Computed values

When Cd3Al2Si3P8 [No. 7] is calculated with hybrid DFT (HSE06), the calculated direct gap Eg^dir is 2.33 eV and the calculated electronic band gap Eg with SOC included is 2.28 eV.

When Na12CaO7 [No. 148] is calculated with hybrid DFT (HSE06), the calculated direct gap Eg^dir is 3.06 eV.

We ran hybrid DFT (HSE06) on Ru2TeS3 [R3] and found that its calculated direct gap Eg^dir is 1.72 eV.

We ran hybrid DFT (HSE06) on KIn3Te5 [No. 198] and found that its calculated direct gap Eg^dir is 1.55 eV.

When Ca5Sn2As6 [No. 10] is calculated with hybrid DFT (HSE06), the calculated direct gap Eg^dir is 0.48 eV and the calculated electronic band gap Eg with SOC included is 0.42 eV.

When LiCuMgSnS4 [No. 82] is calculated with hybrid DFT (HSE06), the calculated direct gap Eg^dir is 2.48 eV, the density is 3.29 g/cm3 and the E_compound − E_competing phases is 2 meV/atom.

When Ba2BeIn2Se6 [No. 9] is calculated with hybrid DFT (HSE06), the calculated direct gap Eg^dir is 1.98 eV and the calculated electronic band gap Eg with SOC included is 1.94 eV.

When KGd11BiCu3O24 [No. 1] is calculated with hybrid DFT (HSE06), the calculated direct gap Eg^dir is 2.50 eV and the density is 7.62 g/cm3.